{"compound": "Cu4TiLi", "space_group": "F-43m, #216", "system": "keeping the LiZrCu4 lattice", "method": "LDA", "electronic density of states near the Fermi level (within about 0.2 eV) [states/eV per atom]": 0.799}
{"compound": "chromium silicon telluride", "space_group": "R-3, #148", "method": "HSE06+D3(BJ)", "V/N [Å³ per atom]": 25.6}
{"compound": "CaAl3Au4", "space_group": "P4/mmm", "system": "on the lattice of CaMg3Au4", "method": "LDA", "electronic density of states near the Fermi level (within about 0.2 eV) [states/eV per atom]": 0.370}
{"compound": "zincite (zinc oxide)", "system": "ε_biax = -1.2% in the (10-10) plane", "method": "LDA", "softest optical mode frequency at q = 0 (negative if unstable) [cm^-1]": 84.52}
{"compound": "Ta5V", "space_group": "Cmmm", "system": "+1.5% biaxial strain in the (010) plane", "method": "HISS", "calculated electronic band gap [eV]": 0.00}
{"compound": "Na3SrCa2AsSb2", "space_group": "Amm2", "method": "HSE06", "calculated electronic band gap [eV]": 1.76}
{"compound": "Ga2AsSb", "space_group": "P3m1", "system": "+1.2% uniaxial strain along [11-20]", "method": "r²SCAN", "remark": "without LO-TO splitting", "maximum zone-center phonon frequency (no LO-TO splitting) [cm^-1]": 255}
{"compound": "Al4Ga3InLa2", "space_group": "Amm2, #38", "method": "r²SCAN", "softest optical mode frequency at q = 0 (negative if unstable) [cm^-1]": 72.07}
{"compound": "Al2PSb", "space_group": "R3m", "system": "+1.2% biaxial strain in the (0001) plane", "method": "WC", "calculated electronic band gap [eV]": 0.29}
{"compound": "TaLaBa2Se6", "space_group": "R-3, #148", "method": "HSE06", "remark": "without LO-TO splitting", "maximum zone-center phonon frequency (no LO-TO splitting) [cm^-1]": 251}
{"compound": "B5N2P2As", "space_group": "I-4m2, #119", "method": "GFN1-xTB (tight binding)", "effective mass of electrons [m_0]": 0.41}
{"compound": "In3Hg6Nb2Ta", "space_group": "Cmmm, #65", "system": "keeping the TaNb2Au6In3 lattice", "method": "HSE06", "calculated electronic band gap [eV]": 0.00}
{"compound": "CuRh3Al4", "space_group": "Im-3m", "method": "HSE06", "remark": "doubtful: the cell and its end members may not have kept one structure", "ΔE_mix vs. Pm-3m RhAl and Pm-3m CuAl [meV/atom]": 12.77}
{"compound": "LuSrBaAsO6", "space_group": "F-43m, #216", "method": "DD-PBE0", "calculated direct band gap [eV]": 5.953}
{"compound": "In4ZnMgO8", "space_group": "R3m, #160", "method": "DD-r²SCANH", "calculated direct band gap [eV]": 3.867}
{"compound": "Zr2PtSi2", "space_group": "P4/mbm", "method": "PET-OMat-S (machine-learned potential)", "softest optical mode frequency at q = 0 (negative if unstable) [cm^-1]": 72.71}
{"compound": "ZnAgSrBa", "space_group": "R3m, #160", "method": "HSE12+SOC", "electronic density of states near the Fermi level (within about 0.2 eV) [states/eV per atom]": 0.659}
{"compound": "HfPtPdAu", "space_group": "I-4m2", "system": "on the lattice of HfPtPdCu", "method": "r²SCAN", "electronic density of states near the Fermi level (within about 0.2 eV) [states/eV per atom]": 0.263, "mean magnitude of the group velocity on the Fermi surface [10⁵ m/s]": 7.153}
{"compound": "B2 PdSc", "method": "PET-OMAD-S (machine-learned potential)", "aggregate compressional wave velocity VP [km s⁻¹]": 4.731, "transverse elastic wave velocity in the polycrystal [km s⁻¹]": 2.247, "elastic-constant Debye temperature TD [K]": 290.5, "experimental value": "Debye temperature 310 K (CsCl type, calorimetric, extrapolated to 0 K)"}
{"compound": "KScTeSe", "space_group": "P1", "method": "PBEsol", "V/N [Å³ per atom]": 28.3}
{"compound": "Ga3Cu2La", "space_group": "P6/mmm, #191", "method": "PBEsol", "softest optical mode frequency at q = 0 (negative if unstable) [cm^-1]": 78.81}
{"compound": "In2CdNi9", "space_group": "P-3m1, #164", "method": "PBEsol", "electronic density of states near the Fermi level (within about 0.4 eV) [states/eV per atom]": 1.190, "spin polarisation near the Fermi level [%]": -35.06, "GH [GPa]": 70.74, "Hill-averaged Young's modulus [GPa]": 187.3, "C11 [GPa]": 296.0, "C12 [GPa]": 128.8}
{"compound": "GaAlTe5", "space_group": "I-4, #82", "method": "HSE06", "remark": "doubtful: it includes the strain energy of another functional's geometry", "ΔE_mix vs. I4/m Ga2Te5 and I4/m Al2Te5 [meV/atom]": 0.727}
{"compound": "Pt2Fe7", "space_group": "P-31m", "method": "PBEsol", "remark": "doubtful: the cells may be in different spin or electronic states, so their differences needn't come from the stated change; without LO-TO splitting", "maximum zone-center phonon frequency (no LO-TO splitting) [cm^-1]": 269}
{"compound": "BiCaS3", "space_group": "C2/m, #12", "method": "HSE06", "softest optical mode frequency at q = 0 (negative if unstable) [cm^-1]": -50.46}
{"compound": "GaNaFr2F6", "space_group": "Fm-3m, #225", "method": "N12", "average ε∞": 2.339, "mean long-wavelength refractive index": 1.529, "Δn (ne − no)": 0.000}
{"compound": "PdPtSe4", "space_group": "C2/m, #12", "system": "ε_biax = -0.75% in the (100) plane", "method": "r²SCAN+D3(BJ)", "softest optical mode frequency at q = 0 (negative if unstable) [cm^-1]": 89.50}
{"compound": "ZnLuNi", "space_group": "P-62m, #189", "method": "PBEsol", "softest optical mode frequency at q = 0 (negative if unstable) [cm^-1]": 59.72}
{"compound": "SnNiF6", "space_group": "R-3, #148", "system": "external pressure of 10 GPa", "method": "MACE-MPA-0 (machine-learned potential)", "softest optical mode frequency at q = 0 (negative if unstable) [cm^-1]": 157.5}
{"compound": "Ga2CrS4", "space_group": "P-3m1, #164", "method": "r²SCAN+rVV10+SOC", "calculated electronic band gap [eV]": 0.00}
{"compound": "In2Cu2MgS5", "space_group": "Cm, #8", "system": "ε_biax = +3% in the (010) plane", "method": "PET-OMAD-S+D3(BJ) (machine-learned potential)", "V/N [Å³ per atom]": 21.1}
{"compound": "Bi2Ni", "space_group": "C2/m, #12", "system": "external pressure of 0.5 GPa", "method": "r²SCAN", "remark": "without LO-TO splitting", "maximum zone-center phonon frequency (no LO-TO splitting) [cm^-1]": 212}